Calculations on Ga2Zr (Cmmm, #65) with r2SCAN+rVV10 yield a spectral bandwidth of optical hyperbolicity of 0.00 eV, a chroma of 2, a perceptual lightness L* of 78, an a* (CIE 1976 L*a*b*) of 1, a colour coordinate b* of -1 and a minimum principal-axis plasma energy ħω_p,min of 3.53 eV.

Calculations on CuSe2Cl (P21/c, #14) with r2SCAN+D4 yield an E_f of -0.37 eV atom⁻¹.